Compound	Symmetry	Case	Theory	Remark	Result
monoclinic InAl5N6	C2/m	-	DFT-PBE	doubtful	CBM effective mass 0.36 m0
monoclinic B12P6As3Bi2Sb	Pm	-	DFT-PBEsol	-	average volume per atom 13.7 A^3/atom
cubic SrCd	Pm-3m	(110) surface plane, 16.9 Å film	DFT-r2SCAN	-	vacuum work function 2.88 eV
hexagonal MoFeCo2P2	P-62m	neutral cobalt-on-iron antisite, 36-atom cell, from the pure elements	DFT-PBE	-	defect formation energy 0.10 eV